Simulation summary

With r2SCAN meta-GGA, we obtain for ScIn2AlGaN5 (space group Cm) (remark: doubtful) a m_h* (harmonic average over directions) of 0.655 m_0.
Calculations on a Ge_{i}⁰ center in Cu2Ge (space group P4/nmm) (calculated in a cell of 24 atoms) with GGA-PBEsol yield a near-Fermi-level density of states (DOS, window half-width ≈ 0.4 eV) of 0.294 states/eV per atom.
With SevenNet-0 (machine-learned potential), we obtain for AuCuF6 (space group P2_1/c) a V/N of 13.6 A^3/atom.
With HSE06 hybrid DFT, we obtain for a freestanding sheet of InSiTeS2 (remark: doubtful: the cell and its end members may not have kept one structure) an E_mix (reference: InSiTe3 and InSiS3 sheets of the same type) of 12.29 meV/atom.
Calculations on SnSiO4 (space group Cmmm) with PBEsol+D3(BJ) (remark: doubtful: it includes the strain energy of another functional's geometry) yield a formation enthalpy of -2.26 eV atom⁻¹.
With PET-MAD-S 1.6 (machine-learned potential), we obtain for a Sr_{Mg}⁰ center (8-fold site) in Sr4Mg3Al (space group P4/mmm) (32-atom supercell, elemental reference states) an E_form of 0.65 eV.
With HSE06 hybrid DFT, we obtain for a (001)-oriented film of Ca3Mg2In2 (film thickness ~10 Å, plane indexed on the ordered lattice, Sr replacing the outermost Ca atoms) a near-Fermi-level density of states (DOS, window half-width ≈ 0.2 eV) of 0.500 states/eV per atom.
With HSE06 hybrid DFT, we obtain for a neutral Ag vacancy in Pt5Ag (space group P4/mmm) (24-atom cell, Pt-rich) (remark: doubtful: it includes the strain energy of another functional's geometry) an E_form of 1.49 eV.
Calculations on a Te_{Se} center (site 2 of 2) in Y8GaP3Se4 (space group R-3m) (1 out of 8) with PET-MAD-S 1.6 (machine-learned potential) yield a substitution energy of 1.04 eV.
With DFT-LDA, we obtain for the (10-10) face of Zr6Al2P (space group P-62m) (film thickness 6.5 Å) an E_vac − E_F of 3.91 eV.
With GGA-PBEsol, we obtain for an Ag_{Cu} center (site 4 of 5) in RuCo4Cu9 (space group P-6m2) (11.1% Ag-doped) a cell parameter a of 2.541 Å, a c of 29.41 Å, an average distance from the dopant site to its 12 nearest neighbors of 2.643 Å and an atomic volume change ΔΩ/Ω_0 of 3.877 %.
With GGA-PBEsol, we obtain for a (10-10)-oriented film of Sc3RhNi2Sn3 (film thickness ~13 Å, plane indexed on the ordered lattice) a near-Fermi-level density of states (DOS, window half-width ≈ 0.2 eV) of 0.626 states/eV per atom.
When CuIn5S4Se4 (phase not stated) is measured, the band gap is 1.3 eV (film, spray pyrolysis). With HSE06 hybrid DFT, we obtain for a S_{Se}⁰ center in CuIn5S4Se4 (space group P-42m) (calculated in a cell of 28 atoms) a calculated widest band gap in the vicinity of the Fermi level of 1.377 eV and a calculated gap between the highest occupied and lowest unoccupied levels of 1.377 eV.
Calculations on the (11-20) surface of In2GaPSb2 (space group P3m1) (8.7 Å film) with HSE06 hybrid DFT yield a VBM depth below vacuum of 5.10 eV.
Calculations on Rb4ZnP2 (space group R-3m) with PET-MAD-S 1.6 (machine-learned potential) yield an isotropic shear modulus μ (Hill approximation) of 6.71 GPa, a Young's modulus (Voigt–Reuss–Hill average) of 17.69 GPa, a C11 of 25.61 GPa, a C12 of 11.85 GPa, a C13 of 8.94 GPa and a C33 of 36.46 GPa.
Calculations on V2W4CN5 (space group P3m1) with MS-B86bl yield a near-Fermi-level density of states (DOS, window half-width ≈ 0.4 eV) of 0.359 states/eV per atom.
With HISS+SOC, we obtain for the (110) face of PtPdCu2 (space group Fm-3m) (film thickness 4.2 Å) a calculated E_gap of 0.00 eV.
With DD-RSH-CAM, we obtain for CaPtO3 (space group P6_322) a calculated E_gap of 5.47 eV.
With GGA-PBEsol, we obtain for the (101) face of Tl2PtCl4Br2 (space group I4/mmm) (film thickness 11.4 Å) a VBM depth below vacuum of 6.53 eV.
Calculations on Pd4Ga3Ge (space group R3) with GGA-PBEsol yield a near-Fermi-level density of states (DOS, window half-width ≈ 0.4 eV) of 0.238 states/eV per atom.
Calculations on a V_{Te}⁰ center (site 3 of 5) in ordered Mg0.8Cd0.2Te (space group R3m) (30-atom supercell, elemental reference states) with PET-MAD-S 1.6 (machine-learned potential) yield an E_form of 4.40 eV.
With r2SCAN+D3(BJ), we obtain for BiSb3Se2Te4 (space group Pm) a calculated E_gap of 0.26 eV.
Calculations on a V_{C}⁰ center (site 2 of 2) in Zr5C4N (space group C2/m) (30-atom supercell, elemental reference states) with SOGGA (remark: doubtful: it includes the strain energy of another functional's geometry) yield an E_form of 0.95 eV.
Calculations on a Mg_{Ag} center (5-fold site) in Ag2Cr2O7 (silver bichromate) (space group P-1) (1 out of 8) with r2SCAN meta-GGA yield a cell parameter a of 6.727 Å, a cell length b of 6.932 Å, a c of 7.184 Å, an average distance from the dopant site to its 5 nearest neighbors of 2.058 Å and an atomic volume change ΔΩ/Ω_0 of 0.608 %.
With HSE06 hybrid DFT, we obtain for the (110) surface of Hf2VZn (space group P4/mmm) (20.8 Å film) a net magnetization of 0.63 μB/atom.
Calculations on a Bi_{Ba}⁰ center in Ba2Mg4Sn3Bi (space group P-4m2) (calculated in a cell of 30 atoms) with r2SCAN meta-GGA yield an average nearest-neighbor outward relaxation at the defect site of -0.004 Å and a maximum host-atom displacement of 0.233 Å.
Calculations on a freestanding sheet of TeS2 (tellurium disulfide) (space group C2) (layer count 4) with rev-vdW-DF2 yield a m_h* (harmonic average over directions) of 0.351 m_0.
Calculations on a (10-10)-oriented film of MgScCu2 (film thickness ~11 Å, plane indexed on the ordered lattice, Au replacing the outermost Cu atoms) with r2SCAN meta-GGA yield an E_vac − E_F of 3.98 eV.
Calculations on La2NiAl4Ge2 (space group I4/mmm) with r2SCAN+rVV10 yield a V/N of 20.0 A^3/atom.
Calculations on an As_{P} center in Ti8C3P2N3 (space group P-3m1) (12.5% As-doped) with SOGGA yield a near-Fermi-level density of states (DOS, window half-width ≈ 0.4 eV) of 0.345 states/eV per atom.
With HSE06 hybrid DFT, we obtain for the (100) surface of In3GaP4 (space group I-42m) (5.8 Å film) a VBM depth below vacuum of 5.55 eV.
With HSE06 hybrid DFT, we obtain for a Pb_{Al} center (4-fold site) in Ca2Al2O5 (dicalcium aluminate) (space group Fmmm) (1 out of 8) a cell parameter a of 7.510 Å, a cell length b of 7.593 Å, a c of 14.76 Å, an average distance from the dopant site to its 4 nearest neighbors of 2.161 Å and an atomic volume change ΔΩ/Ω_0 of 2.693 %.